Computed values

## Si-I, O–Ge defect pair ($\mathrm{O_{i}}$–$\mathrm{Ge_{Si}}$), charge 0
r2SCAN results
remark: such values missed their lab check; one k-point can split like atoms by about 0.3 eV; the frozen core may make Si's shifts 10 to 20% too large
initial-state Si 2p BE shift vs. pristine bulk (one atom, 5.4 Å from defect center): -0.04 eV

## alpha-quartz SiO$_2$, O-site As ($\mathrm{As_{O}}$), charge +1
r2SCAN results
remark: such values missed their lab check; the ground state's spin is unsure; the frozen core may make Si's shifts 10 to 20% too large
initial-state Si 2p core-level binding-energy shift relative to the perfect crystal (single atom 2.3 Å from the defect center, lower value of the 2 inequivalent sites at that distance): 0.88 eV
Si 2p BE(defective) − BE(pristine), initial state only, single atom, higher-valued of 2 kinds of site at 2.3 Å from the defect centre: 1.01 eV
initial-state Si 2p BE shift vs. pristine bulk (one atom, 3.0 Å from defect center): 1.19 eV
initial-state Si 2p BE shift vs. pristine bulk (one atom, 3.5 Å from defect center): 0.83 eV
initial-state Si 2p BE shift vs. pristine bulk (one atom, 4.0 Å from defect center): 1.06 eV

## beta-Si$_3$N$_4$, O–C defect pair ($\mathrm{O_{i}}$–$\mathrm{C_{N}}$), charge +1, on the N site with 3 Si at 1.73 Å
r2SCAN results
remark: such values missed their lab check; the frozen core may make Si's shifts 10 to 20% too large
initial-state Si 2p BE shift vs. pristine bulk (one atom, 2.1 Å from defect center): 0.23 eV
initial-state Si 2p BE shift vs. pristine bulk (one atom, 2.2 Å from defect center): 0.83 eV
initial-state Si 2p BE shift vs. pristine bulk (one atom, 2.3 Å from defect center): 0.32 eV
ΔE$_B$(Si 2p) relative to the perfect crystal (initial state, mean of 2 atoms 3.3 Å from the defect centre): 0.71 eV

## 4H-SiC, Si-site Zn ($\mathrm{Zn_{Si}}$), 4H polytype, charge -2, on the Si site with 4 C at 1.89 to 1.90 Å
r2SCAN results
remark: such values missed their lab check; the frozen core may make Si's shifts 10 to 20% too large
ΔE$_B$(Si 2p) relative to the perfect crystal (initial state, mean of 11 atoms 3.1 Å from the defect centre): -0.97 eV